Computed values

Calculations on Au-doped Σ5 (001) twist grain boundary in fcc Cu (one solute atom per 0.64 nm²) with RPBE (remark: the same calculation in r2SCAN missed its lab check) yield an E$_{seg}$,min (from a bulk Cu substitutional site, negative if bound) of -0.42 eV. Calculations on Si at the coincidence interface of Cu(111) with Ta-terminated rock-salt TaN(111) (one solute atom per 0.72 nm², matched at 13:9 surface cells, rotated by 13.9°, TaN strained by -2.3% and -2.3%) with DFT-PBEsol (remark: not checked against measurements; an idealized interface, with no sites tried inside the TaN; the partner has distorted) yield an E$_{seg}$,min (from a bulk Cu substitutional site, negative if bound) of -0.54 eV.